Computed values

Q: What does r²SCAN give for an O-decorated As vacancy near the Al₂O₃ interface on the As-terminated GaAs(001) surface (0.7 Å beneath the top (001) surface of GaAs, As-terminated, in contact with Al₂O₃, interface 1) (remark: one site in one model; the defect moves or rebonds away from this site; includes a wider rearrangement of the stack; not checked against measurements)?
A: The binding energy of O relative to a free O atom (positive if bound), charge state +1 before and after binding is 8.53 eV, the binding energy of O relative to a free O atom (positive if bound), charge state 0 before and after binding is 7.78 eV and the binding energy relative to an isolated O atom (positive if bound) with the Fermi level at the valence band maximum of GaAs is 8.31 eV.

Q: What does r2SCAN+rVV10 give for an S vacancy with added O near the interface of amorphous SiO2 on monolayer MoS2 (1.5 Å into the monolayer MoS2 from interface 1) (remark: one site in one model; a broken-symmetry spin state; not checked against measurements)?
A: The E_b (>0 bound, free O atom reference) with E_F at the CBM of ML MoS₂ is 6.73 eV.